Within DFT (PBEsol), the neutral Si$_{Ag}$ defect in SrAgSi [No. 119] (30-site supercell, all Δμ = 0 relative to the elemental phases) is found to have an E$_{form}$ of -0.7 eV.

The neutral Vac$_{Ag}$ defect (site 4 of 4) in Ag$_4$CuIn [No. 156] (24-site supercell, all Δμ = 0 relative to the elemental phases) was studied in hybrid DFT (HSE06) (remark: doubtful: it includes the strain energy of another functional's geometry), where its E$_{form}$ equals 0.9 eV.

Within DFT (PBEsol), the neutral Se$_{Te}$ defect (site 3 of 4) in Ge$_7$SSe$_2$Te$_4$ [No. 8] (42-site supercell, all Δμ = 0 relative to the elemental phases) is found to have an E$_{form}$ of -0.3 eV.

Within N12, the neutral B$_{i}$ defect in Zr$_2$PtGa$_3$ [No. 194] (36-site supercell, all Δμ = 0 relative to the elemental phases) (remark: doubtful: it includes the strain energy of another functional's geometry) is found to have an E$_{form}$ of 1.5 eV.

Within hybrid DFT (HSE06), the neutral Y$_{i}$ defect in Mg$_3$Y$_3$PtCuAl [No. 143] (27-site supercell, all Δμ = 0 relative to the elemental phases) (remark: doubtful: it includes the strain energy of another functional's geometry) is found to have an E$_{form}$ of 3.1 eV.

The neutral Vac$_{N}$ defect (site 4 of 7) in In$_2$Ga$_2$Al$_3$N$_7$ [No. 160] (42-site supercell, all Δμ = 0 relative to the elemental phases) was studied in hybrid DFT (HSE06) (remark: doubtful: it includes the strain energy of another functional's geometry), where its E$_{form}$ equals 1.9 eV.

Within rev-vdW-DF2, the neutral Hf$_{Ir}$ defect in ScHfIrPd [No. 216] (32-site supercell, all Δμ = 0 relative to the elemental phases) (remark: doubtful: it includes the strain energy of another functional's geometry) is found to have an E$_{form}$ of 3.2 eV.

Within r2SCAN+D3(BJ), the neutral Vac$_{Hf}$ defect (next to 3 C and 3 N) in Hf$_3$ZrC$_2$N$_2$ [No. 12] (32-site supercell, all Δμ = 0 relative to the elemental phases) (remark: doubtful: it includes the strain energy of another functional's geometry) is found to have an E$_{form}$ of 5.2 eV.

Within vdW-DF-cx, a neutral Hf vacancy (6-fold site) in Hf5IrGa2 [Fmmm] (32-atom cell, from the pure elements) (remark: doubtful: it includes the strain energy of another functional's geometry) is found to have an E$_{form}$ of 2.9 eV.

Within DFT (r2SCAN), the neutral Vac$_{Sc}$ defect (site 4 of 4) in Sc$_4$InAl$_2$N$_7$ [No. 8] (42-site supercell, all Δμ = 0 relative to the elemental phases) is found to have an E$_{form}$ of 9.3 eV.

Within MACE-MPA-0 (machine-learned potential), the neutral Vac$_{Ru}$ defect in RuPt$_2$CuAl$_2$ [No. 115] (24-site supercell, all Δμ = 0 relative to the elemental phases) (remark: doubtful: it relaxed to a cell whose proportions differ from the given one's by over 8%) is found to have an E$_{form}$ of -0.3 eV.

The neutral Ga$_{Li}$ defect (site 2 of 2) in Li$_3$AlGa$_2$O$_6$ [No. 12] (36-site supercell, all Δμ = 0 relative to the elemental phases) was studied in DFT (r2SCAN), where its E$_{form}$ equals 6.3 eV.

A neutral Rh-on-Si antisite in ZrRh5Si [P4/mmm] (28-atom cell, from the pure elements) was studied in hybrid DFT (HSE06) (remark: doubtful: it includes the strain energy of another functional's geometry), where its E$_{form}$ equals 5.2 eV.

The neutral Fr$_{i}$ defect in FrY$_2$F$_7$ [No. 65] (30-site supercell, all Δμ = 0 relative to the elemental phases) was studied in DFT (PBEsol), where its E$_{form}$ equals 3.0 eV.

Within hybrid DFT (HSE06), the neutral Vac$_{Sr}$ defect in SrRh$_2$Sn$_2$ [No. 129] (30-site supercell, all Δμ = 0 relative to the elemental phases) (remark: doubtful: it includes the strain energy of another functional's geometry) is found to have an E$_{form}$ of 3.5 eV.

The neutral Va$_{V}$ defect in VNi [No. 129] (in the nickel-rich limit, using a cell of 32 atoms) was studied in r2SCAN+rVV10, where its E$_{form}$ equals 2.7 eV.